First-principles data

With WC, we obtain for Bi2VSbO8 (space group P2/c) (2 + 2 superlattice) (remark: doubtful: it includes the strain energy of another functional's geometry) an E_form of -1.6 eV per atom.
With HSE06, we obtain for Pd2B (space group I4/mcm, No. 140) an E_form of -0.2 eV per atom.